Formula	Space group	System	Theory	Result
chalcopyrite magnesium silicon arsenide	-	-	DFT (PBEsol)	hole mass (harmonic mean over directions) 0.218 m_e; shear modulus (Hill average) 27.03 GPa; Young's modulus (Hill average) 70.85 GPa; elastic constant C11 99.40 GPa; elastic constant C12 45.32 GPa
ordered In0.25Ga0.75S	#156	(0001) plane strained biaxially by +2%	r2SCAN+rVV10	hole mass (harmonic mean over directions) 0.412 m_e; energy relative to the unstrained cell 7.375 meV/atom; mean in-plane stress, positive in tension 2.511 GPa